{"compound": "Zn6S5Se", "space_group": "P3m1, #156", "method": "GGA-PBE", "electron band mass [mₑ]": 0.17}